Calculated properties

cubic ordered Mg₀.₂₅Zn₀.₇₅Se [P4̄3m, cubic], W interstitial (Wᵢ), chemically ordered alloy / r2SCAN / QTAIM charge of the W atom with the defect in the +3 charge state: 1.13 e / QTAIM charge of the W atom with the defect in the +2 charge state: 0.86 e / QTAIM charge of the W atom with the defect in the +1 charge state: 0.62 e